HgSn2Se3 in R3m / r²SCAN+rVV10 / crystallographic density D_x 6.65 g/cc / formation energy ΔE_cp relative to the most competing phases 56 meV/atom / cohesive energy (E_coh) 2.95 eV atom⁻¹
ZnBPO in R3m / r2SCAN meta-GGA / crystallographic density D_x 4.27 g/cc / formation energy ΔE_cp relative to the most competing phases 213 meV/atom / cohesive energy (E_coh) 4.51 eV atom⁻¹
LaHTe in P-6m2 / r2SCAN meta-GGA / crystallographic density D_x 6.41 g/cc / formation energy ΔE_cp relative to the most competing phases -101 meV/atom / cohesive energy (E_coh) 4.33 eV atom⁻¹
Bi2Si2O7 in P21/c / r2SCAN meta-GGA / crystallographic density D_x 6.22 g/cc / formation energy ΔE_cp relative to the most competing phases 48 meV/atom / cohesive energy (E_coh) 5.32 eV atom⁻¹
SiTeS in P21/c / optB86b-vdW / crystallographic density D_x 3.62 g/cc / formation energy ΔE_cp relative to the most competing phases 36 meV/atom
Mg2IrSn in P42/mnm / r²SCAN+rVV10 / crystallographic density D_x 7.01 g/cc / formation energy ΔE_cp relative to the most competing phases 88 meV/atom / cohesive energy (E_coh) 4.02 eV atom⁻¹ / total density of states (TDOS) at E_F 0.22 per eV per atom
Lu5Zr3Co16 in P-4m2 / r2SCAN meta-GGA / crystallographic density D_x 10.05 g/cc / formation energy ΔE_cp relative to the most competing phases 14 meV/atom / cohesive energy (E_coh) 4.97 eV atom⁻¹ / total density of states (TDOS) at E_F 0.75 per eV per atom
W12Si23Bi4As in P4/nmm / r2SCAN meta-GGA / crystallographic density D_x 10.01 g/cc / formation energy ΔE_cp relative to the most competing phases 23 meV/atom / total density of states (TDOS) at E_F 0.18 per eV per atom
Sr2AlNbO6 in Fm-3m / r2SCAN meta-GGA / crystallographic density D_x 5.50 g/cc / formation energy ΔE_cp relative to the most competing phases -47 meV/atom / cohesive energy (E_coh) 6.36 eV atom⁻¹
DyCuIn in P-62m / r2SCAN meta-GGA / crystallographic density D_x 9.12 g/cc / formation energy ΔE_cp relative to the most competing phases -35 meV/atom / total density of states (TDOS) at E_F 0.36 per eV per atom
CsCaInS3 in Cmcm / vdW-DF3-opt2 / crystallographic density D_x 3.65 g/cc / formation energy ΔE_cp relative to the most competing phases 64 meV/atom
orthorhombic Y2W3O12 / r2SCAN meta-GGA / crystallographic density D_x 4.27 g/cc / formation energy ΔE_cp relative to the most competing phases 17 meV/atom / cohesive energy (E_coh) 6.74 eV atom⁻¹ [experiment: density 4.4 g/cm³]
ThSb in Fm-3m / r2SCAN meta-GGA / crystallographic density D_x 9.07 g/cc / formation energy ΔE_cp relative to the most competing phases -68 meV/atom / cohesive energy (E_coh) 5.32 eV atom⁻¹ / total density of states (TDOS) at E_F 0.74 per eV per atom
ZnBiSb in P41212 / r²SCAN+rVV10 / crystallographic density D_x 6.73 g/cc / formation energy ΔE_cp relative to the most competing phases 83 meV/atom / cohesive energy (E_coh) 2.30 eV atom⁻¹
Ti3Cr2Ge3 in P63/mcm / DFT (PBEsol) / crystallographic density D_x 6.85 g/cc / formation energy ΔE_cp relative to the most competing phases 34 meV/atom / total density of states (TDOS) at E_F 0.61 per eV per atom
TaNb4Cd5 in Amm2 / r2SCAN meta-GGA / crystallographic density D_x 9.48 g/cc / formation energy ΔE_cp relative to the most competing phases 46 meV/atom / cohesive energy (E_coh) 3.86 eV atom⁻¹ / total density of states (TDOS) at E_F 0.66 per eV per atom